Q: What does r²SCAN give for cubic BN(110) surface in F-43m (thickness t = 5.1 Å)?
A: The γ_surf is 2.9 J/m^2.

Q: What does HSEsol give for CuPt-ordered Ga0.5Al0.5As(11-20) surface (thickness t = 10.2 Å)?
A: The ionization energy is 5.6 eV.

Q: What does optB88-vdW give for orthorhombic Ti3MoN2(010) surface in Imm2 (thickness t = 6.2 Å)?
A: The E_vac − EF is 3.6 eV.

Q: What does GGA-PBE give for monoclinic Li2CrO3 in C2/c?
A: The smallest interatomic separation is 1.752 angstrom.

Task: estimate the PET-OMAD-S (machine-learned potential) result for monoclinic TiMoSi2 in P21/m (remark: doubtful: it relaxed to a cell whose proportions differ from the given one's by over 8%).
Answer: ΔHf -0.6 eV atom⁻¹

Task: estimate the r²SCAN result for orthorhombic Al3AsSb2(010) surface in Imm2 (thickness t = 19.1 Å).
Answer: ionization energy 5.1 eV

Task: estimate the MACE-MPA-0 (machine-learned potential) result for La substituting for Sr in Sr2HfRuO6 in C2/m (1 in 8).
Answer: substitution energy -1.5 eV

Task: estimate the GGA-PBEsol result for the (100) surface of CoCuO4 in Cmmm (12.1 Å film).
Answer: E_vac − EF 7.5 eV

Task: estimate the AM05 result for SnSi4C3Ge2 in P3m1.
Answer: electronic DOS in a window of about ±0.4 eV centered on the Fermi energy 0.168 states/eV per atom

Q: What does GGA-PBE give for tetragonal Pb3S2Se in I4/mmm?
A: The atomic volume is 28 Å³ per atom.

Q: What does GGA-PBEsol give for tetragonal IrCuAl2(110) surface in P4/mmm (thickness t = 10.5 Å)?
A: The E_vac − EF is 4.9 eV.

Q: What does GGA-PBEsol give for F_O (next to 1 Cu) in trigonal Cu2ScAlO4 in P-3m1 (1 of 16 replaced)?
A: The calculated widest gap in the density of states around EF is 1.643 eV and the calculated E_gap (HOMO-LUMO) is 0.000 eV.

Q: What does GGA-PBEsol give for orthorhombic Hf2VCN2 in Imm2 (remark: not the ground state; doubtful)?
A: The lattice parameter a is 3.119 angstrom, the unit-cell edge length b is 4.433 angstrom, the unit-cell edge length c is 9.331 angstrom, the volumetric mass density is 11.53 g/cm³, the mean NN distance is 2.157 angstrom and the smallest interatomic separation is 2.075 angstrom.

Q: What does GFN1-xTB (tight binding) give for monoclinic ordered AlAs0.75P0.25 in Pm?
A: The atomic volume is 22 Å³ per atom.

Task: estimate the DFT-LDA result for a 2D sheet of rhombohedral NbSSe in R3m (4-layer stack) (remark: doubtful).
Answer: E_vac − EF 6.1 eV

Task: estimate the DFT-LDA result for monoclinic ZrSn2GeSi2N8 in Pm (remark: doubtful: it includes the strain energy of another functional's geometry).
Answer: ΔHf -0.7 eV atom⁻¹

Q: What does r2SCAN+D3(BJ) give for Fe_Mo in hexagonal WMoS2Se2 in P-6m2 (x_Fe = 25%)?
A: The M_tot per cell is 2.063 μB and the highest spin moment of any atom is 2.479 μB.

Task: estimate the MACE-MPA-0 (machine-learned potential) result for orthorhombic ordered Hf0.5Ti0.5Si2 in Amm2.
Answer: G_Hill 108.1 GPa and Young's modulus E in the Hill approximation 261.6 GPa

Task: estimate the PBE+D3 result for rosiaite-type CaSb2O6(11-20) surface (thickness t = 5.3 Å).
Answer: ionization energy 7.3 eV

Q: What does PET-MAD-S 1.6 (machine-learned potential) give for trigonal TaMoN2 in P-3m1?
A: The bulk modulus B is 289 GPa.

Task: estimate the GGA-PBEsol result for MnFeNi4Pt2 in I4/mmm.
Answer: net magnetic moment μ 1.2 Bohr magnetons per atom

Q: What does PBE+D3 give for orthorhombic In2GaPAs2(010) surface in Imm2 (thickness t = 4.2 Å)?
A: The electron affinity is 3.7 eV.

Task: estimate the DFT-LDA result for alpha-Ga(010) surface (thickness t = 15.5 Å) (remark: doubtful: it includes the strain energy of another functional's geometry).
Answer: γ_surf 1.2 J/m^2
Measurements on Ga (Cmce) find a mean surface energy of 0.77 J/m² (293 K).

Task: estimate the r2SCAN+D3(BJ) result for orthorhombic WMoSe2Te2 in Pmn21.
Answer: atomic volume 23 Å³ per atom